{"formula": "CHC(O)CCO on Ir(100)", "xc": "rev-vdW-DF2", "remark": "this method missed its lab check", "formation energy (against CH4(g), H2O(g) and H2(g)) [eV]": 4.84}
{"formula": "HCO adsorbed on Rh(211) precovered with 1.7 (MeCp) per nm²", "case": "1.78 nm² cell", "xc": "rev-vdW-DF2", "remark": "this method missed its lab check on clean surfaces; the layer rearranges into a lower form than its reference", "formation energy (against CH4(g), H2O(g) and H2(g)) [eV]": 0.99}